Simulation summary

- intermetallic SrMg₂PtSn in #107: DFT (r2SCAN) size of the Mg NMR quadrupolar coupling CQ 5.63 MHz, highest nuclear quadrupole resonance frequency of magnesium 1.69 MHz, electric field gradient (EFG) Vzz at tin nuclei 6.08 ×10²¹ V/m², Sn quadrupolar asymmetry parameter ηQ 0.00
- intermetallic Sr₃Pt₃Al in #63: DFT (r2SCAN) strontium 4d density of states at the Fermi energy per eV per strontium atom 0.35, platinum 5d density of states at the Fermi energy per eV per platinum atom 0.22, aluminum 3p density of states at the Fermi energy per eV per aluminum atom 0.54
- Ag₆Au₅Sb (silver gold antimonide) in #71: DFT (r2SCAN) average volume per atom 18.0 Å³ per atom
- ZnIn₂Po₄ in #82: r²SCAN+rVV10 per-atom electron population of the occupied Po(6p) states 4.4, mean energy of the filled polonium 6p states measured from the valence band edge -2.32 eV
- intermetallic Y₂RhSn in #123: DFT (r2SCAN) per-atom electron population of the occupied Y(4d) states 2.0, centroid of the occupied Y 4d PDOS (EF = 0) -2.41 eV, per-atom electron population of the occupied Rh(4d) states 8.4, centroid of the occupied Rh 4d PDOS (EF = 0) -2.49 eV, per-atom electron population of the occupied Sn(5s) states 1.4, centroid of the occupied Sn 5s PDOS (EF = 0) -7.59 eV
- BaAtF in #129: r²SCAN+rVV10 hole effective mass mh* in the (001) plane 1.1 m_0, hole effective mass along the c axis 28 m_0
- Ca6Al2Sb in Immm: DFT (r2SCAN) electronic DOS at the Fermi energy 0.64 per eV per atom
- TiN (titanium nitride): DFT (r2SCAN) dip position in the reflection spectrum 430 nm, reflectance at the dip 10 %
- Y4PdPt3 in Pmm2: DFT (r2SCAN) unscreened Drude ħω_p 4.53 eV, lowest principal unscreened plasma frequency 3.22 eV, lowest plasmon energy 11.89 eV, solar absorptance at zero transmittance 44 %, visible light transmittance of a 10 nm film 31 %, width of the hyperbolic region 0.00 eV
- YZnTe2 in Amm2: r²SCAN+rVV10 reflectivity at 450 nm 37 %, reflectivity at 550 nm 35 %, reflectivity at 633 nm 33 %, reflectivity at 650 nm 33 %
- intermetallic HfRuPtGa in #119: DFT (r2SCAN) calculated Eg^SOC 0.00 eV
- Zr3PN6 in Cmc21: DFT (r2SCAN) Bader partial charge averaged over Zr sites 2.45 e, Bader partial charge averaged over P sites 3.54 e, Bader partial charge averaged over N sites -1.82 e